Calculated properties

Q: What does RPBE//rev-vdW-DF2 give for the reaction Ir(C2H4)2(acac)* → Ir(CH3C(O)CC(CH3)O)(C2H4)2* + H* on Ir(111) precovered with 5.0 C2H5 per nm² (1.61 nm² cell, acac: acetylacetonate) (remark: the barrier may be far too high, as the top wasn't joined to the reactant; no saddle, as the path falls straight to the products; the reactant is unbound in this method, so this means little)?
A: The energy of the proposed path's top above the adsorbed reactant is 5.60 eV.

Task: estimate the rev-vdW-DF2 result for the reaction AlH3(N(CH3)3)* → AlH3* + N(CH3)3* on Mo(110) precovered with 3.6 N(CH3)2 per nm² (1.12 nm² surface supercell) (remark: this method missed its lab check on clean surfaces' barriers; the layer rearranges into a higher form than its reference, and a lower one may exist; it may split as it lands; no saddle, and the path may rise further).
Answer: energy of the proposed path's top above the adsorbed reactant 1.63 eV

Task: estimate the RPBE//rev-vdW-DF2 result for the transfer of one hydrogen atom from Si$_3$H$_8$* to the surface, leaving SiH$_3$SiHSiH$_3$*, on Cl-modified NiSi(111) (Ni/Si-terminated, 6.9 preadsorbed Cl/nm²) (1.16 nm² surface supercell) (remark: an adsorbed state may be short-lived; no saddle was found on the path; the reactant is unbound in this method, so this means little).
Answer: energy of the proposed path's top above the adsorbed reactant 1.30 eV

Q: What does optB88-vdW//rev-vdW-DF2 give for Co(CH$_2$CHCH$_2$)(CO)$_3$(ads) → Co(CH$_2$CHCH$_2$)(CO)$_2$(ads) + CO(ads) on CoSi$_2$(111) (Si termination, Cl precoverage 8.1 nm⁻²) (1.49 nm² surface supercell) (remark: the same calculation in rev-vdW-DF2 missed its lab check on clean surfaces' barriers; the surface itself rearranges; the layer rearranges into a higher form than its reference, and a lower one may exist; the barrier may be far too high, as the top wasn't joined to the reactant; no saddle, as the path falls straight to the products)?
A: The energy of the proposed path's top above the adsorbed reactant is 0.39 eV.

Task: estimate the rev-vdW-DF2 result for the reaction SiHCl* → SiCl* + H* on Mo/Si-terminated tetragonal MoSi2(110) (remark: this method missed its lab check; no saddle was found on the path; the top lies below the separated reactants or products).
Answer: energy of the proposed path's top above the adsorbed reactant 0.04 eV